DFT results

formula; space group; case; method; remark; result
GaIn₃Se₂S₂; P3m1, No. 156; -; PBE+D3; -; calculated band gap 0.61 eV
Ti3Co3Si2Ge; P-6; -; GGA-PBE; -; volume 13.2 Å³/atom
GeSi₅; P3m1, No. 156; Sb(Ge) (site 2 of 2), 1/6 substitution; GGA-PBEsol; doubtful: it includes the strain energy of another functional's geometry; substitution energy 1.09 eV
hexagonal close-packed Os; -; Ag(Os), 6.25% Ag-doped, under +1.5% (0001) epitaxial strain; GGA-PBE; -; density of states within about 0.4 eV of the Fermi level 0.730 states/eV per atom